Computed values

M06 predicts that GaNbO4 (gallium niobate) [No. 12] has a calculated minimum direct band gap of 6.279 eV.
BEEF-vdW predicts that CsCaP [No. 129] ((001)-plane biaxial strain: -0.5%) has an atomic volume of 35.7 Å³ per atom.
HISS+SOC predicts that Sr2NiCuSb2 [No. 187] ((0001)-plane biaxial strain: -2.4%) has an electronic density of states near the Fermi level (within about 0.2 eV) of 0.181 states/eV per atom, a ΔE vs. the undeformed cell of 15.95 meV atom⁻¹ and an average in-plane normal stress (+ tensile, − compressive) of -4.352 GPa.
DFT (PBEsol) gives RuRhSn4 [No. 97] an atomic volume of 19.3 Å³ per atom.
DFT (r2SCAN) predicts that Ta2W2Mo [No. 107] has a ρλ along the c-axis of 11.61 10⁻¹⁶ Ω m².
DFT (r2SCAN) predicts that K2MnI5Br [I4mm] has a net spin moment of 0.34 μ_B/atom.
rVV10 predicts that BI3 (boron triiodide) [No. 176] (remark: without LO-TO splitting) has a highest phonon wavenumber at q = 0 (without LO–TO splitting) of 651 1/cm.
vdW-DF-cx gives ScGa2Al2N5 [R3m] (+0.5% biaxial strain in the (0001) plane) a calculated E_g of 2.63 eV.